SnBi2GeO7 [No. 74]
functional: GGA-PBEsol
remark: doubtful: it includes the strain energy of another functional's geometry
energy of mixing from Bi2Sn2O7 and Bi2Ge2O7 in the Fd-3m structure: 0.623 meV/atom